First-principles data

scalar-relativistic MP2 predicts that an isolated pair of neutral H and Mo atoms (lowest electronic state found, relative to the separate atoms) (remark: not checked against measurements) has an interatomic potential at 0.3 Å of 386.5 eV, an interatomic potential at 0.35 Å of 278.2 eV, an interatomic potential at 0.4 Å of 203.6 eV, an interatomic potential at 0.45 Å of 150.4 eV, an interatomic potential at 0.5 Å of 111.9 eV and an interatomic potential at 0.6 Å of 63.31 eV. scalar-relativistic PBE0 gives an isolated pair of neutral O atoms (lowest electronic state found, relative to the separate atoms) (remark: not checked against measurements; the basis may hold a barely bound electron too tightly) an interatomic potential at 0.7 Å of 36.30 eV. scalar-relativistic CCSD(T) predicts that an isolated neutral Rb–Tc atom pair (lowest electronic state found, relative to the separate atoms) (remark: not checked against measurements; less sure, as one determinant describes the pair poorly) has an interatomic potential at 2.4 Å of 0.684 eV, an interatomic potential at 2.6 Å of 0.096 eV and an interatomic potential at 2.8 Å of -0.260 eV. scalar-relativistic MP2 predicts that an isolated pair of neutral B and Rb atoms (lowest electronic state found, relative to the separate atoms) (remark: not checked against measurements) has an interatomic potential at 0.9 Å of 70.21 eV, an interatomic potential at 1 Å of 45.61 eV, an interatomic potential at 1.1 Å of 29.80 eV, an interatomic potential at 1.2 Å of 19.74 eV, an interatomic potential at 1.3 Å of 13.35 eV and an interatomic potential at 1.4 Å of 9.239 eV. scalar-relativistic CCSD(T) gives an isolated neutral K–Zn atom pair (lowest electronic state found, relative to the separate atoms) (remark: not checked against measurements) an interatomic potential at 0.2 Å of 10645.7 eV, an interatomic potential at 0.25 Å of 6533.0 eV, an interatomic potential at 0.3 Å of 4202.4 eV, an interatomic potential at 0.35 Å of 2843.5 eV, an interatomic potential at 0.4 Å of 2016.8 eV and an interatomic potential at 0.45 Å of 1481.4 eV. scalar-relativistic LDA gives an isolated neutral Ar–K atom pair (lowest electronic state found, relative to the separate atoms) (remark: not checked against measurements) an interatomic potential at 1 Å of 92.17 eV, an interatomic potential at 1.1 Å of 64.16 eV, an interatomic potential at 1.2 Å of 46.76 eV, an interatomic potential at 1.3 Å of 34.89 eV, an interatomic potential at 1.4 Å of 25.46 eV and an interatomic potential at 1.5 Å of 18.52 eV. scalar-relativistic ωB97M-V predicts that an isolated neutral He–O atom pair (lowest electronic state found, relative to the separate atoms) (remark: not checked against measurements) has an interatomic potential at 2 Å of 0.121 eV, an interatomic potential at 2.2 Å of 0.046 eV and an interatomic potential at 2.4 Å of 0.015 eV. scalar-relativistic LDA predicts that an isolated neutral Be–Al atom pair (lowest electronic state found, relative to the separate atoms) (remark: not checked against measurements) has an interatomic potential at 0.25 Å of 854.4 eV, an interatomic potential at 0.3 Å of 609.2 eV, an interatomic potential at 0.35 Å of 443.3 eV, an interatomic potential at 0.4 Å of 325.9 eV, an interatomic potential at 0.45 Å of 241.8 eV and an interatomic potential at 0.5 Å of 181.3 eV. scalar-relativistic ωB97M-V predicts that an isolated neutral B–Cd atom pair (lowest electronic state found, relative to the separate atoms) (remark: not checked against measurements) has an interatomic potential at 0.9 Å of 65.45 eV, an interatomic potential at 1 Å of 41.82 eV, an interatomic potential at 1.1 Å of 27.44 eV, an interatomic potential at 1.2 Å of 18.31 eV, an interatomic potential at 1.3 Å of 12.31 eV and an interatomic potential at 1.4 Å of 8.298 eV. scalar-relativistic MP2 gives an isolated neutral In–Hf atom pair (lowest electronic state found, relative to the separate atoms) (remark: not checked against measurements; lacks spin-orbit coupling, which matters here) an interatomic potential at 1.1 Å of 167.8 eV, an interatomic potential at 1.2 Å of 110.2 eV, an interatomic potential at 1.3 Å of 73.24 eV, an interatomic potential at 1.4 Å of 49.12 eV, an interatomic potential at 1.5 Å of 33.22 eV and an interatomic potential at 1.6 Å of 22.46 eV. scalar-relativistic LDA predicts that an isolated neutral Br–Tc atom pair (lowest electronic state found, relative to the separate atoms) (remark: not checked against measurements) has an interatomic potential at 1.3 Å of 43.18 eV, an interatomic potential at 1.4 Å of 26.38 eV, an interatomic potential at 1.5 Å of 15.61 eV, an interatomic potential at 1.6 Å of 8.316 eV, an interatomic potential at 1.8 Å of 0.098 eV and an interatomic potential at 2 Å of -3.142 eV. scalar-relativistic Hartree-Fock predicts that an isolated neutral Mg–Ca atom pair (lowest electronic state found, relative to the separate atoms) (remark: not checked against measurements) has an interatomic potential at 1.5 Å of 14.92 eV, an interatomic potential at 1.6 Å of 11.48 eV, an interatomic potential at 1.8 Å of 7.362 eV, an interatomic potential at 2 Å of 5.012 eV, an interatomic potential at 2.2 Å of 3.342 eV and an interatomic potential at 2.4 Å of 2.234 eV.